According to BEEF-vdW, on RPBE's structures, the (131) surface of TiV2C3 (space group C2/m) has a H adsorption energy (BEEF-vdW) of -0.03 eV.

At the r2SCAN level, trigonal Al₆IrRu₂Li₃ (space group P3̄m1, trigonal) shows a V/N of 13.5 Å3/atom.

According to HSE06, orthorhombic Ge₄Se₃S (space group Pmn2₁, orthorhombic) has a magnetic moment of 0.00 Bohr magnetons per atom.

According to r2SCAN, Zr11Sn2N10 (space group R-3m) has a density of 7.39 g/cm3, a formation energy ΔEcp relative to the most competing phases of 37 meV per atom, an energy of cohesion of 6.80 eV/atom and a N(EF) of 0.12 per eV per atom.